| crystal | symmetry | system | theory | result | experiment |
|---|---|---|---|---|---|
| PtRhRuV | Pmmm | - | r²SCAN | DOS near E_F (about ±0.2 eV) 0.543 states/eV per atom; mean Fermi speed 4.966 10⁵ m/s | - |
| IrTiSi | P-62m | - | r²SCAN | phonon contribution to the basal-plane electrical resistivity at 300 K 230.4 μΩ-cm; phonon-induced electrical resistivity in the c direction at 300 K 86.80 μΩ-cm; e-ph coupling constant 0.712; electronic mean free path at T = 300 K 1.557 nm | - |
| GeSi2 | I41/amd | +0.8% biaxial strain in the (001) plane | Tersoff (force field) | elastic strain energy 1.224 meV per atom; average in-plane stress (tensile positive) 1.169 GPa | - |
| zinc-blende BeSe | F-43m | +1% biaxial strain in the (001) plane, other dimensions held | HSE | calculated minimum direct energy gap 5.208 eV | unstrained BeSe (zincblende, F-43m): smallest direct gap 5.5 eV (direct gap at zone centre) |